DFT results

amorphous multicomponent oxide with In, Ga and Zn cations in a mole ratio of 2:1:3, Zn atom (bonded to 4 O; 3.59 Å from the defect) at interstitial H (charge -1; as H on metal; nearest metals Ga at 1.6 Å, In at 1.9 Å, Zn at 2.7 Å, Zn at 3.0 Å and Ga at 3.2 Å) / HSE06 on r²SCAN geometries (remark: such values missed their lab check; a learned potential made the glass; usually not the lowest form at this charge) / quadrupole coupling C_Q of ⁶⁷Zn 16.8 MHz
amorphous In-Ga-Zn oxide (In:Ga:Zn = 4:2:3), Zn atom (bonded to 3 O; to 4 O without the defect; 1.83 Å from the defect) at an O vacancy (charge 0; the missing O was bonded to 2 In and 2 Zn; nearest metals Zn at 1.8 Å, In at 1.9 Å, Zn at 2.1 Å, In at 2.4 Å and Ga at 3.4 Å) / LAK on r²SCAN geometries (remark: such values missed their lab check; a learned potential made the glass) / quadrupole coupling C_Q of ⁶⁷Zn -14.2 MHz
a-GaZnO (Ga:Zn = 1:5), Zn atom (bonded to 4 O; 3.09 Å from the defect) at an O vacancy holding one H (charge +1; as H on metal; the missing O was bonded to 1 Ga and 3 Zn; nearest metals Zn at 1.9 Å, Ga at 2.0 Å, Zn at 2.0 Å, Zn at 2.4 Å and Zn at 3.1 Å) / r2SCAN (remark: such values missed their lab check; a learned potential made the glass) / quadrupole coupling C_Q of ⁶⁷Zn 19.2 MHz / field-gradient asymmetry η 0.78
amorphous Ga-Zn oxide (Ga:Zn = 2:1), Zn atom (bonded to 4 O; 3.82 Å from the defect) at an O vacancy holding one H (charge -1; as H on metal; the missing O was bonded to 3 Ga; nearest metals Ga at 1.6 Å, Ga at 1.7 Å, Ga at 2.2 Å, Zn at 3.3 Å and Ga at 3.5 Å) / LAK on r²SCAN geometries (remark: such values missed their lab check; a learned potential made the glass; metals trap two of the electrons) / quadrupole coupling C_Q of ⁶⁷Zn -8.9 MHz
a-InZnO (In:Zn = 1:2), Zn atom (bonded to 4 O at 1.94 to 2.00 Å), quenched sample no. 3, free of defects / r2SCAN (remark: such values missed their lab check; a learned potential made the glass) / quadrupole coupling C_Q of ⁶⁷Zn -6.0 MHz / field-gradient asymmetry η 0.21
amorphous multicomponent oxide with In, Ga and Zn cations in a mole ratio of 1:1:4, Zn atom (bonded to 5 O; 3.68 Å from the defect) at interstitial H (charge -1; as H on metal; nearest metals Zn at 1.6 Å, Ga at 2.2 Å, Ga at 2.6 Å, Ga at 3.0 Å and Zn at 3.1 Å) / LAK on r²SCAN geometries (remark: such values missed their lab check; a learned potential made the glass; usually not the lowest form at this charge; includes a lasting rearrangement of the glass) / quadrupole coupling C_Q of ⁶⁷Zn 22.4 MHz
amorphous multicomponent oxide with In, Ga and Zn cations in a mole ratio of 5:1:6, Zn atom (bonded to 3 O; to 4 O without the defect; 1.52 Å from the defect) at an O vacancy (charge 0; the missing O was bonded to 4 Zn; nearest metals Zn at 1.5 Å, Zn at 1.6 Å, Zn at 1.7 Å, Zn at 2.9 Å and Zn at 3.2 Å) / LAK on r²SCAN geometries (remark: such values missed their lab check; a learned potential made the glass; the sign means little, as η is near 1) / quadrupole coupling C_Q of ⁶⁷Zn -9.5 MHz
a-InZnO (In:Zn = 1:1), Zn atom (bonded to 4 O; 3.48 Å from the defect) at an O vacancy with one H 2.2 Å away (charge -1; as H on metal; the missing O was bonded to 2 In and 1 Zn; the metals nearest to the vacant site are In at 1.6 Å, In at 1.8 Å, Zn at 2.3 Å, In at 3.2 Å and In at 3.3 Å) / r2SCAN (remark: such values missed their lab check; a learned potential made the glass; the structure isn't a minimum in HSE06; it may ionize in a larger cell; metals trap two of the electrons, and in HSE06 such forms are almost never as stable as charge +1) / quadrupole coupling C_Q of ⁶⁷Zn -22.8 MHz / field-gradient asymmetry η 0.88
amorphous Ga-Zn oxide (Ga:Zn = 5:1), Zn atom (bonded to 4 O at 1.93 to 2.09 Å), defect-free, quenched sample 7 / r2SCAN (remark: such values missed their lab check; a learned potential made the glass) / quadrupole coupling C_Q of ⁶⁷Zn 23.1 MHz / field-gradient asymmetry η 0.39
a-GaZnO (Ga:Zn = 1:1), Zn atom (neighbours O at 1.89, 1.98, 1.99 and 2.20 Å; nearest metal Ga at 2.82 Å; 2.29 Å from the defect) at an O vacancy (charge +2; the missing O was bonded to 2 Ga and 1 Zn; nearest metals Ga at 1.7 Å, Ga at 2.0 Å, Zn at 2.3 Å, Ga at 2.6 Å and Ga at 2.7 Å) / r2SCAN (remark: such values missed their lab check; a learned potential made the glass) / quadrupole coupling C_Q of ⁶⁷Zn 30.0 MHz / field-gradient asymmetry η 0.45
amorphous In-Ga-Zn oxide (In:Ga:Zn = 2:3:1), Zn atom (bonded to 4 O; 2.46 Å from the defect) at interstitial H (charge +1; as a hydroxyl; nearest metals Zn at 2.5 Å, Ga at 2.6 Å, In at 2.6 Å, In at 2.7 Å and In at 2.7 Å) / r2SCAN (remark: such values missed their lab check; a learned potential made the glass) / quadrupole coupling C_Q of ⁶⁷Zn 24.6 MHz / field-gradient asymmetry η 0.74
a-InZnO (In:Zn = 1:5), Zn atom (bonded to 3 O; to 4 O without the defect; 2.24 Å from the defect) at an O vacancy (charge +2; the missing O was bonded to 4 Zn; nearest metals Zn at 2.2 Å, Zn at 2.2 Å, Zn at 2.3 Å, Zn at 2.6 Å and In at 2.9 Å) / HSE06 on r²SCAN geometries (remark: such values missed their lab check; a learned potential made the glass) / quadrupole coupling C_Q of ⁶⁷Zn 45.8 MHz